{"formula": "Ga2AlAs3", "sg": "Imm2", "xc": "PBEsol", "atomic volume [A^3/atom]": 23}
{"formula": "Lu4Sb3P", "sg": "Pm-3m", "xc": "PBE", "remark": "doubtful", "atomic volume [A^3/atom]": 27}
{"formula": "InLiZnS2", "sg": "I-4m2", "xc": "PBEsol", "atomic volume [A^3/atom]": 20}
{"formula": "GeSi5C6", "sg": "P31m", "case": "+0.5% biaxial strain in the (10-10) plane", "xc": "PET-OMat-S (machine-learned potential)", "atomic volume [A^3/atom]": 11}
{"formula": "HfGeSi2O8", "sg": "P2", "xc": "r²SCAN", "atomic volume [A^3/atom]": 10}
{"formula": "Al3InGa2N6", "sg": "P3m1", "xc": "PET-OMAD-S (machine-learned potential)", "atomic volume [A^3/atom]": 12}
{"formula": "Au4In7Sb", "sg": "Amm2", "case": "at 1 GPa", "xc": "LDA", "atomic volume [A^3/atom]": 23}
{"formula": "NbWMo2S8", "sg": "Imm2", "case": "+1% biaxial strain in the (010) plane", "xc": "vdW-DF", "atomic volume [A^3/atom]": 21}
{"formula": "NaMg14Ta", "sg": "P-6m2", "xc": "SCAN", "atomic volume [A^3/atom]": 22}
{"formula": "AgTaNbMo3", "sg": "Cmm2", "xc": "LDA", "atomic volume [A^3/atom]": 16}
{"formula": "HfZrCN", "sg": "P4/mmm", "case": "at 4.5 GPa", "xc": "PET-MAD-S 1.6 (machine-learned potential)", "atomic volume [A^3/atom]": 12}
{"formula": "CsKMoF6", "sg": "F-43m", "case": "+0.8% uniaxial strain along [111]", "xc": "PET-OMat-S (machine-learned potential)", "atomic volume [A^3/atom]": 21}
{"formula": "Ga2AlBAs4", "sg": "P3m1", "case": "-3% uniaxial strain along [1-100]", "xc": "PET-OMAD-S (machine-learned potential)", "atomic volume [A^3/atom]": 20}
{"formula": "Mn2Pt3Ni3", "sg": "P4mm", "case": "+1% uniaxial strain along [100]", "xc": "MACE-MPA-0 (machine-learned potential)", "atomic volume [A^3/atom]": 14}
{"formula": "LaCuZr2O6", "sg": "P4/mmm", "xc": "PBEsol", "atomic volume [A^3/atom]": 14}
{"formula": "La2SSe2", "sg": "P-6m2", "xc": "PET-MAD-S 1.6+D3(BJ) (machine-learned potential)", "atomic volume [A^3/atom]": 34}